SnZnMgSe$_{4}$ (space group I$\bar{4}$)
functional: r2SCAN+rVV10
gap slope with pressure: 39.8 meV/GPa
theoretical gap slope with log volume: -1.48 eV
theoretical least direct gap slope with log volume: -1.48 eV
hydrostatic bulk modulus: 37.2 GPa

C$_{14}$H$_{20}$CuN$_{4}$O$_{12}$Zn (space group P$\bar{1}$)
functional: r2SCAN+rVV10
gap slope with pressure: -172 meV/GPa
theoretical gap slope with log volume: 3.68 eV
theoretical least direct gap slope with log volume: 3.65 eV
hydrostatic bulk modulus: 21.4 GPa